Computed values

optB88-vdW//rev-vdW-DF2 run on C(CC)CCHCHCHCH ring adsorbed on Ru(10-15) (remark: the same calculation in rev-vdW-DF2 missed its lab check) finished: formation energy referenced to gas-phase CH4 and H2 = 7.30 eV
RPBE//rev-vdW-DF2 run on Ti(N(CH3)2)3Cp adsorbed on Si-terminated C49-TiSi2(021) (axes a < c < b) (remark: the same calculation in rev-vdW-DF2 missed its lab check) finished: formation energy relative to gas-phase Ti(N(CH3)2)3Cp = 0.46 eV, E_f (vs. Ti(s), CH4(g), NH3(g), H2(g)) = 12.29 eV
r²SCAN+rVV10//rev-vdW-DF2 run on CH3N(CH)CH3 adsorbed on the Ir (111) facet (remark: the same calculation in rev-vdW-DF2 missed its lab check) finished: formation energy relative to CH4(g), NH3(g) and H2(g) = 1.77 eV
HSE06 hybrid DFT run on near-interfacial O_i defect in an a-SiO2/a-InGaZnO4 stack, 1.1 Å into the amorphous InGaZnO4 from interface 2, bonded to 3 In at charge +2, bonded to 1 Ga + 2 Zn at charge -2, Fermi level at the VBM of amorphous InGaZnO4, against O2 molecules (remark: one site in one model; the defect moves or rebonds away from this site; not converged with the cell's size; not checked against measurements) finished: ΔHf (q = +2) = -1.01 eV